| Crystal | Space group | Functional | Calculated lowest direct bandgap [eV] |
|---|---|---|---|
| trigonal BeSe$_2$TeZn$_2$ | P3m1, No. 156 | HSE12s | 2.455 |